Calculated properties

The (100) surface of CaPd2Zn2 (space group I4/mmm) (4.1 Å film) was studied in PET-OMat-S (machine-learned potential), where its surface formation energy equals 0.84 J m-2.
α-quartz SiO2 (space group P3221) was studied in DFT-PBEsol, where its VRH shear modulus G equals 39.49 GPa, its Young's modulus E in the Hill approximation equals 81.96 GPa, its C11 equals 75.01 GPa, its C12 equals 2.90 GPa, its C13 equals 5.71 GPa and its C33 equals 88.44 GPa. When it is measured, the shear modulus is 45 GPa (quartz, isotropic polycrystalline average), the Young's modulus is 76 GPa (quartz, single crystal, whisker, along whisker axis), the C11 is 86.74 GPa (quartz, single crystal, 298 K), the C12 is 7.1 GPa (α-quartz, single crystal), the C13 is 12 GPa (α-quartz, single crystal, 293 K, ultrasonic) and the C33 is 107.1 GPa (α-quartz, single crystal, 298 K).
Zirconium replacing tantalum (ZrTa) (site 2 of 2) in monoclinic LuScTa2O8 (space group P2) (1 in 4) was studied in DFT-PBEsol, where its ΔE_sub equals 1.31 eV.
Within CAM-B3LYP, neutral antisite antimony on the phosphorus sublattice (SbP) (site 3 of 3) in triclinic In6P3As2Sb (space group P1) (36-atom cell) is found to have a calculated largest gap near EF of 3.188 eV and a calculated gap between the highest occupied and lowest unoccupied levels of 3.188 eV.
Neutral antisite calcium on the lanthanum sublattice (CaLa) in hexagonal CaLaNi4Ge2 (space group P-6m2) (32-atom cell) was studied in DFT-r2SCAN, where its mean outward relaxation of the nearest neighbours around the defect equals -0.011 Å and its maximum host-atom displacement equals 0.070 Å.
Within DFT-PBEsol, a tetragonal NbRu2Fe(110) slab (space group P4/mmm) (6.6 Å film) is found to have a calculated band gap of 0.00 eV.
a trigonal CaGeSeO6(11-20) slab (space group P312) (9.8 Å film) was studied in r2SCAN+D3(BJ), where its surface formation energy equals 1.26 J m-2.
KReF6 (space group R-3m) was studied in SevenNet-0 (machine-learned potential), where its V/N equals 16.5 Å^3/atom.